- hydroxylated monoclinic HfO2(-111) with 2.3 terminal OH, 2.3 bridging OH and 2.3 H2O per nm², reaction O-H* + AlMe2(OiPr) → O-AlMe(OiPr)* + CH4 (first ligand exchange), lateral cell area of 1.31 nm²: r²SCAN+rVV10 (remark: this method missed its lab check on barriers; other bonds change too) ΔE‡ (from the adsorbed state) 0.65 eV
- disilicon dinitride oxide (Si2N2O), Si PKA, sinoite structure, c < b < a, PKA bonded to 3 N and 1 O, 200-atom cell, 0 K, launched about 3° off one of its bond axes, towards that neighbour, 3° from the nearest bond direction, 97° from c, impact parameter 0.1 Å to the O atom 1.6 Å ahead, single trajectory at E_PKA = 32.6 eV: r²SCAN molecular dynamics potential energy relative to the perfect crystal at 415.71 fs 11.76 eV
- zinc-blende GaAs (F-43m), interstitial Co, charge +1, spin 1, about Td symmetry, nucleus: As with 4 Ga at 2.41 to 2.46 Å, 4.98 Å from the atom with the most spin, mean of 4 alike: DD-PBE0 on HSE06 geometries quadrupole coupling constant e²qQ/h of ⁷⁵As 30.4 MHz, local spin population from Voronoi analysis 0.000 electrons
- gaseous Ru(C4H6)(CO), name: (butadiene)(carbonyl)ruthenium: binary-encounter-Bethe (BEB) theory on G0W0 levels//ωB97X-D3(BJ) (remark: not checked against measurements) Maxwellian electron-impact ionization rate coefficient at T_e = 2 eV 1.3e-15 m³/s, Maxwellian electron-impact ionization rate coefficient at T_e = 3 eV 7.4e-15 m³/s, Maxwellian electron-impact ionization rate coefficient at T_e = 5 eV 3.8e-14 m³/s, Maxwellian electron-impact ionization rate coefficient at T_e = 10 eV 1.7e-13 m³/s
- the gas-phase ligand exchange WH3F3 + SiH4 → WH4F2 + SiH3F: CCSD(T)//ωB97X-D3(BJ) (remark: not checked against measurements) enthalpy of reaction at 298 K -4.3 kJ mol⁻¹
- amorphous In-Ga-Zn oxide (In:Ga:Zn = 2:1:2), Zn atom (bonded to 5 O; to 4 O without the defect; 2.68 Å from the defect) at interstitial H (charge -1; as a hydroxyl; nearest metals In at 2.7 Å, Zn at 2.7 Å, Zn at 2.7 Å, Ga at 2.9 Å and Zn at 3.0 Å): r2SCAN (remark: not checked against measurements; a learned potential made the glass; metals trap two of the electrons, and in HSE06 such forms are almost never as stable as charge +1; includes a lasting rearrangement of the glass; without the cell's charged background, about 0.2 eV higher per unit of positive charge; with the core hole its sign may differ) initial-state Zn 1s core-level binding energy shift relative to the Zn average in the defect-free film -0.21 eV, ΔE_B(Zn 1s, initial state) with respect to the same site in the defect-free cell -0.23 eV
- amorphous Ga-Zn oxide (Ga:Zn = 5:1), 12 Zn atoms, defect-free, quenched sample 3: HSE06 on r²SCAN geometries (remark: such values missed their lab check; a learned potential made the glass) ⁶⁷Zn C_Q magnitude averaged over all sites 20.2 MHz, average magnitude of C_Q(⁶⁷Zn) for the 7 Zn atoms bonded to 4 O 19.8 MHz, average magnitude of C_Q(⁶⁷Zn) for the 4 Zn atoms bonded to 5 O 20.1 MHz
- Zn2SnO4 (P4122), with 25% of Sn replaced by Sb (3.1 × 10^21 cm^-3), periodically repeated neutral dopants, lattice constants fixed at the undoped r2SCAN values, no SOC: r2SCAN (remark: the same calculation in HSE06 missed its lab check) calculated doping-induced band gap change between the host-like band edges -0.237 eV